Computed values

crystal  case  method  remark  decadic logarithm of the uptake rate ratio r(Pt(111))/r(SiO₂) at 150 °C
bare Pt(111) versus amorphous SiO2 with 4.1 OH per nm²  initial uptake of tricarbonyl(trimethylenemethane)ruthenium after the inhibitor trimethoxy(propyl)silane (100 Pa; a layer with a one-molecule gap in each cell wherever it stays), precursor at 10 Pa  transition-state theory on r2SCAN+rVV10 (no better than guessing on published processes)  this method missed its lab check on sticking probabilities; first steps on ideal surfaces, not a film's selectivity; one patch of a glass that a learned potential made; the reference surface relaxed to a lower form; the slab has a lower form; this approach missed its lab check on selectivity; uptake on Pt(111) is rough  7.6